Calculated properties

According to DFT (PBE), Mg3PSb (Cmme) has an E_f of -0.34 eV/atom.
At the DFT (PBEsol) level, Mn4VTi3B4 (#38) shows an E_f of -0.51 eV/atom.
According to DFT (PBE), MnTaO4 (C2/m) has an E_f of -2.35 eV/atom.
At the r2SCAN meta-GGA level, ordered RuGe0.25Si0.75 (#146) (remark: doubtful: it includes the strain energy of another functional's geometry) shows an E_f of -0.54 eV/atom.
At the DFT (PBEsol) level, TiSi2O6 (#21) shows an E_f of -2.92 eV/atom.
At the PW91 level, ordered In0.75Al0.25P (#38) (remark: doubtful: it includes the strain energy of another functional's geometry) shows an E_f of -0.33 eV/atom.
According to DFT (PBE), Zn2CaSb2 (#164) (remark: doubtful: it includes the strain energy of another functional's geometry) has an E_f of -0.44 eV/atom.
According to DFT (PBE), Zn2MgAs2P4 (#111) has an E_f of 0.02 eV/atom.
According to DFT (PBE), Ba2SbVO6 (#6) (remark: doubtful: it includes the strain energy of another functional's geometry) has an E_f of -2.30 eV/atom.
At the DFT (PBE) level, MoWNb (#156) (remark: doubtful: it includes the strain energy of another functional's geometry) shows an E_f of -0.07 eV/atom.
According to PW91, ordered Sn0.5Ge0.5Te0.5Se0.5 (#8) (remark: doubtful: it includes the strain energy of another functional's geometry) has an E_f of -0.24 eV/atom.
At the DFT-LDA level, WTi (#65) shows an E_f of -0.05 eV/atom.
At the DFT-LDA level, a sheet of SnBiSbTe4 (R3m) (1 layer) (remark: doubtful: it includes the strain energy of another functional's geometry) shows an E_f of -0.13 eV/atom.
At the DFT (PBE) level, magnesium metagermanate (#12) shows an E_f of -2.00 eV/atom. When MgGeO3 (phase not stated) is measured, the formation enthalpy is -1208.3 kJ/mol, or -2.5046 eV/atom (298 K).
At the SevenNet-l3i5+D3(BJ) (machine-learned potential) level, ordered ZnGa1.5Al0.5O4 (#166) shows an E_f of -2.05 eV/atom.
At the optB86b-vdW level, an ultrathin sheet of PbSiAs2 (#160) (layer number N = 1) (remark: doubtful: it includes the strain energy of another functional's geometry) shows an E_f of 0.20 eV/atom.
At the DFT (PBE) level, tetragonal rutile vanadium dioxide (remark: doubtful: it includes the strain energy of another functional's geometry) shows an E_f of -2.39 eV/atom. Experimentally, it has a formation enthalpy of -713 kJ/mol (tetragonal).
At the PBE+D3(BJ) level, ordered In0.75Ga0.25Se0.5S0.5 (#156) shows an E_f of -0.54 eV/atom.
At the r2SCAN meta-GGA level, an ultrathin sheet of ordered HfS0.5Se1.5 (#12) (layer number N = 1) (remark: doubtful: it includes the strain energy of another functional's geometry) shows an E_f of -1.60 eV/atom.
At the MACE-MPA-0 (machine-learned potential) level, CsCl-type cerium monotelluride shows an E_f of -1.26 eV/atom. As measured, CeTe (Fm-3m) has a formation enthalpy of -72 kcal/mol (298 K).
According to r2SCAN meta-GGA, YSc5N6 (Cmmm) has an E_f of -2.14 eV/atom.
At the MS2 level, AlI3O9 (#173) (remark: doubtful: it includes the strain energy of another functional's geometry) shows an E_f of -1.02 eV/atom.
According to PET-MAD-S 1.6 (machine-learned potential), ZrN (P63/mmc) has an E_f of -1.63 eV/atom. Experiment gives ZrN (Fm-3m) a formation enthalpy of -87 kcal/mol (298 K).
According to revPBE+D3(BJ), InAl5As2P4 (#1) (remark: doubtful: it includes the strain energy of another functional's geometry) has an E_f of -0.41 eV/atom.